Au3VSSe3 (space group R3m); hybrid DFT (HSE06) (remark: without LO-TO splitting); highest phonon wavenumber at q = 0 (without LO–TO splitting) 387 1/cm
Pt₃S₄Se₂ (space group P3m1); rev-vdW-DF2 (remark: without LO-TO splitting); highest phonon wavenumber at q = 0 (without LO–TO splitting) 333 1/cm